Calculated properties

formula, system, theory, remark, ¹⁷O quadrupole coupling constant (C_Q) [MHz]
amorphous InGaZnO4, "O atom (bonded to 2 In and 2 Ga; 3.44 Å from the defect) at interstitial H (charge -1; as a hydroxyl; nearest metals In at 2.6 Å, Zn at 2.6 Å, Ga at 2.7 Å, Ga at 2.8 Å and In at 3.0 Å)", HSE06 on r²SCAN geometries, "such values missed their lab check; a learned potential made the glass; metals trap two of the electrons, and in HSE06 such forms are almost never as stable as charge +1; includes a lasting rearrangement of the glass", 2.37